Q: What does optB86b-vdW give for monolayer WS2 on a polar monolayer of α-In2Se3-type Al2Se3 (2×2 on √3×√3 cells, rotated by 30°, the polar layer strained to fit, the polar layer's dipole towards WS2, which lies on its fourfold side) (remark: not checked against measurements; sensitive to the choice of valence shells)?
A: The binding energy between the layers is 19.04 meV/Å² and the interlayer distance between facing atomic planes is 3.430 Å.

Q: What does optB86b-vdW give for a ZrSSe/PtSe₂ van der Waals bilayer sliding from AbC AbC to AbC BcA stacking, upper ZrSSe layer with S facing PtSe₂, Se facing vacuum and Zr in between (site order bottom to top, uppercase = anion, coherently strained layers) (remark: not checked against measurements; sensitive to the choice of valence shells)?
A: The AbC AbC stacking interlayer binding energy is 22.92 meV/Å², the interlayer slip barrier from AbC AbC stacking is 32.17 meV per unit cell, the sliding barrier per area out of AbC AbC stacking is 2.701 meV/Å², the ΔE_slide out of AbC BcA stacking is 7.37 meV per unit cell and the max. interlayer shear stress τ_max leaving AbC AbC stacking order is 549 MPa.

Task: estimate the rev-vdW-DF2 result for a bilayer of GaSe-type In2SSe (S-In-In-Se from the bottom) sliding from AbbA BccB to AbbA CaaC stacking (sites lettered from the bottom, anions in capitals) (remark: not checked against measurements; sensitive to the choice of valence shells).
Answer: interlayer binding energy (in AbbA BccB stacking) 15.92 meV/Å², sliding barrier (out of AbbA BccB stacking) 20.86 meV per unit cell, sliding barrier per area (out of AbbA BccB stacking) 1.538 meV/Å², sliding barrier (out of AbbA CaaC stacking) 17.90 meV per unit cell and peak interlayer shear stress (out of AbbA BccB stacking) 335 MPa

Q: What does optB86b-vdW give for monolayer GaSe-type AlSe on a polar monolayer of CuInP2Se6 (√3×√3 on 1×1 cells, rotated by 30°, the polar layer strained to fit, the polar layer's dipole towards GaSe-type AlSe, which lies on its side with the Cu) (remark: not checked against measurements; sensitive to the choice of valence shells)?
A: The binding energy between the layers is 20.35 meV/Å² and the interlayer distance between facing atomic planes is 3.230 Å.

Q: What does optB86b-vdW give for WSSe bilayer undergoing AbA BcB → AbA CaC interlayer sliding, layers Se-W-S (lower) and S-W-Se (upper) counted from the bottom (ε_biaxial = +2%, registry given bottom first, anions in caps) (remark: not checked against measurements; sensitive to the choice of valence shells)?
A: The binding energy between the layers is 24.62 meV/Å², the E_barrier for interlayer sliding is 17.10 meV per unit cell, the interlayer slip barrier per unit interface area is 1.818 meV/Å² and the maximum interfacial shear stress between the sliding layers is 484 MPa.

Task: estimate the rev-vdW-DF2 result for a 5-layer MoS₂ multilayer with the stacking sequence AbA CaC AbA BaB AbA (stacking order: bottom → top, anions: uppercase) (remark: not checked against measurements; this method probably binds layers somewhat too strongly).
Answer: interlayer binding energy Eb per interface 22.71 meV/Å²

Q: What does optB86b-vdW give for 4-layer InSe with AbbA CaaC AccA CaaC stacking (stacking order: bottom → top, anions: uppercase) (remark: not checked against measurements; sensitive to the choice of valence shells)?
A: The interlayer binding energy Eb per interface is 18.61 meV/Å².

Q: What does rev-vdW-DF2 give for a PtSe₂ monolayer on a polar single-layer CuInP₂Se₆ substrate (PtSe₂ on the polar layer's Cu-free face, √3×√3 on 1×1 cells twisted by 30°, polar layer strained to fit with its dipole pointing away from the interface) (remark: not checked against measurements; sensitive to the choice of valence shells)?
A: The binding energy between the layers is 19.61 meV/Å² and the interlayer distance between facing atomic planes is 2.960 Å.

Task: estimate the optB86b-vdW result for monolayer BN on a polar monolayer of α-In2Se3-type Ga2Se3 (√7×√7 on √3×√3 cells, rotated by 11°, the polar layer strained to fit, the polar layer's dipole away from BN, which lies on its sixfold side) (remark: not checked against measurements; sensitive to the choice of valence shells).
Answer: binding energy between the layers 18.44 meV/Å² and interlayer distance between facing atomic planes 3.430 Å

Q: What does rev-vdW-DF2 give for the AbbA BccB → AbbA CaaC sliding transition in GaSe-type Ga₂SSe bilayers with Se faces at the interface (S-Ga-Ga-Se below, Se-Ga-Ga-S above) (stacking order: bottom → top, anions: uppercase) (remark: not checked against measurements; sensitive to the choice of valence shells)?
A: The binding energy between the layers is 15.94 meV/Å², the E_barrier for interlayer sliding is 12.80 meV per unit cell, the interlayer slip barrier per unit interface area is 1.084 meV/Å² and the maximum interfacial shear stress between the sliding layers is 256 MPa.

Task: estimate the optB86b-vdW result for a SnSSe (S-Sn-Se from the bottom) on SnSe₂ bilayer sliding from AbC AcB to AbC BaC stacking (site order bottom to top, uppercase = anion, coherently strained layers) (remark: not checked against measurements; sensitive to the choice of valence shells).
Answer: interlayer binding energy in AbC BaC stacking 20.88 meV/Å², energy barrier for layer sliding, leaving AbC BaC stacking 25.94 meV per unit cell, sliding energy barrier per unit area, starting from AbC BaC stacking 2.086 meV/Å², energy barrier for layer sliding, leaving AbC AcB stacking 20.26 meV per unit cell and peak interlayer shear stress out of AbC BaC stacking 480 MPa

Task: estimate the optB86b-vdW result for a 6-layer stack of WSe2 in AbA BcB CaC AbA CaC BcB stacking (sites lettered from the bottom, anions in capitals) (remark: not checked against measurements; sensitive to the choice of valence shells).
Answer: interlayer binding energy Eb per interface 24.85 meV/Å²

Q: What does optB86b-vdW give for a parallel SnS₂ (top)/ZrS₂ (bottom) bilayer along the AbC AbC → AbC BcA sliding path (site order bottom to top, uppercase = anion, coherently strained layers) (remark: not checked against measurements; this method probably binds layers somewhat too strongly)?
A: The AbC AbC stacking interlayer binding energy is 21.16 meV/Å², the interlayer slip barrier from AbC AbC stacking is 24.75 meV per unit cell, the sliding barrier per area out of AbC AbC stacking is 2.131 meV/Å² and the ΔE_slide out of AbC BcA stacking is 6.49 meV per unit cell.

Q: What does r2SCAN+rVV10 give for a bilayer of WSiGeN4 (N-Si-N-W-N-Ge-N from the bottom) on WSi2N4 sliding from AbBcBbA BcCaCcB to AbBcBbA CaAbAaC stacking (site order bottom to top, uppercase = anion, coherently strained layers) (remark: not checked against measurements)?
A: The interlayer binding energy (in AbBcBbA BcCaCcB stacking) is 27.28 meV/Å², the sliding barrier (out of AbBcBbA BcCaCcB stacking) is 13.57 meV per unit cell, the sliding barrier per area (out of AbBcBbA BcCaCcB stacking) is 1.840 meV/Å², the sliding barrier (out of AbBcBbA CaAbAaC stacking) is 13.54 meV per unit cell and the peak interlayer shear stress (out of AbBcBbA BcCaCcB stacking) is 551 MPa.

Task: estimate the r2SCAN+rVV10 result for monolayer HfSe2 on a polar monolayer of α-In2Se3-type Al2Se3 (1×1 on 1×1 cells, the polar layer strained to fit, the polar layer's dipole towards HfSe2, which lies on its fourfold side) (remark: not checked against measurements; rough, as the gap is nearly or fully closed).
Answer: binding energy between the layers 16.27 meV/Å², interlayer distance between facing atomic planes 3.220 Å, electric potential of the vacuum above relative to the vacuum below 1.849 V and charge transfer in electrons from the polar layer to HfSe₂ 2.56 ×10¹² cm⁻²

Q: What does optB86b-vdW give for bilayer SnS₂ (parallel stacking) sliding AbC AbC to AbC BcA (stacking order: bottom → top, anions: uppercase) (remark: not checked against measurements; this method probably binds layers somewhat too strongly)?
A: The AbC AbC stacking interlayer binding energy is 20.09 meV/Å², the interlayer slip barrier from AbC AbC stacking is 25.20 meV per unit cell, the sliding barrier per area out of AbC AbC stacking is 2.161 meV/Å² and the ΔE_slide out of AbC BcA stacking is 10.19 meV per unit cell.

Q: What does rev-vdW-DF2 give for 4L GaSe (AbbA BccB CbbC AccA stacking) (stacking order: bottom → top, anions: uppercase) (remark: not checked against measurements; sensitive to the choice of valence shells)?
A: The interlayer binding energy Eb per interface is 15.59 meV/Å².

Task: estimate the rev-vdW-DF2 result for 1L-WSe₂/1L-MoSe₂/1L-WSe₂ (AbA CaC AcA from the bottom) (site order bottom to top, uppercase = anion, coherently strained layers) (remark: not checked against measurements; sensitive to the choice of valence shells).
Answer: interlayer binding energy Eb per interface 22.76 meV/Å²

Task: estimate the optB86b-vdW result for a bilayer of ZrSSe (Se-Zr-S from the bottom) on ZrSSe (S-Zr-Se from the bottom) sliding from AbC AcB to AbC BaC stacking (stacking order: bottom → top, anions: uppercase) (remark: not checked against measurements; sensitive to the choice of valence shells).
Answer: binding energy between the layers 21.61 meV/Å², E_barrier for interlayer sliding 13.84 meV per unit cell, interlayer slip barrier per unit interface area 1.162 meV/Å² and maximum interfacial shear stress between the sliding layers 273 MPa

Task: estimate the optB86b-vdW result for a 6-layer stack of BN in Ab Bc Ab Bc Ca Bc stacking (stacking order: bottom → top, anions: uppercase) (remark: not checked against measurements; this method probably binds layers somewhat too strongly).
Answer: interlayer binding energy Eb per interface 25.66 meV/Å²

Q: What does optB86b-vdW give for a bilayer of GaSe-type Ga2SSe (S-Ga-Ga-Se from the bottom) on GaSe sliding from AbbA BccB to AbbA CaaC stacking (site order bottom to top, uppercase = anion, coherently strained layers) (remark: not checked against measurements; sensitive to the choice of valence shells)?
A: The interlayer binding energy (in AbbA BccB stacking) is 18.78 meV/Å², the sliding barrier (out of AbbA BccB stacking) is 16.23 meV per unit cell, the sliding barrier per area (out of AbbA BccB stacking) is 1.349 meV/Å², the sliding barrier (out of AbbA CaaC stacking) is 13.57 meV per unit cell and the peak interlayer shear stress (out of AbbA BccB stacking) is 310 MPa.

Q: What does optB86b-vdW give for a bilayer of WSiGeN4 (N-Si-N-W-N-Ge-N from the bottom) on WSiGeN4 (N-Ge-N-W-N-Si-N from the bottom) sliding from AbBcBbA BaAcAaB to AbBcBbA CbBaBbC stacking (sites lettered from the bottom, anions in capitals) (remark: not checked against measurements; this method probably binds layers somewhat too strongly)?
A: The interlayer binding energy (in AbBcBbA BaAcAaB stacking) is 30.75 meV/Å², the sliding barrier (out of AbBcBbA BaAcAaB stacking) is 49.45 meV per unit cell, the sliding barrier per area (out of AbBcBbA BaAcAaB stacking) is 6.528 meV/Å² and the sliding barrier (out of AbBcBbA CbBaBbC stacking) is 0.51 meV per unit cell.

Q: What does rev-vdW-DF2 give for monolayer PtS2 on a polar monolayer of CuInP2S6 (√3×√3 on 1×1 cells, rotated by 30°, the polar layer strained to fit, the polar layer's dipole away from PtS2, which lies on its side without the Cu) (remark: not checked against measurements; this method probably binds layers somewhat too strongly)?
A: The binding energy between the layers is 18.11 meV/Å².

Q: What does rev-vdW-DF2 give for the 2D heterojunction of monolayer GaSe and polar α-In₂Se₃-structured monolayer Al₂Se₃ (GaSe (1×1) on the four-coordinate face of the polar monolayer (1×1), the latter strained to match and polarized toward the interface) (remark: not checked against measurements; sensitive to the choice of valence shells)?
A: The binding energy between the layers is 15.98 meV/Å² and the interlayer distance between facing atomic planes is 3.220 Å.